With r2SCAN+rVV10, we obtain for a top Mn atom (originally bonded to 5 Cl) carrying 2 CH3CN on (10-14) MnCl2 (1.58 nm² surface cell) (remark: a state may be metastable) a Bader charge of the Mn atom of 1.50 e, a total Bader charge of the ligands of 0.06 e, an outward displacement of the Mn atom of 0.31 Å, a length of the Mn atom's shortest bond to the surface of 2.44 Å and a number of the Mn atom's remaining bonds to the surface of 4. With r2SCAN+rVV10, we obtain for manganese in an interstitial position (Mn_i) in 3R-molybdenum disulfide [R3m] a Bader charge of the Mn atom (defect charge +2) of 1.31 e, a Bader charge of the Mn atom (defect charge +1) of 1.21 e and a Bader charge of the Mn atom (defect charge -1) of 0.95 e.